Calculated properties

Within RPBE, N at the Σ9 (221)[1-10] symmetric tilt grain boundary in fcc Cu (1.3 solute atoms/nm²) (remark: the same calculation in r2SCAN missed its lab check) is found to have a segregation energy from its most stable site in bulk Cu (negative if bound) (most stable site) of -0.39 eV.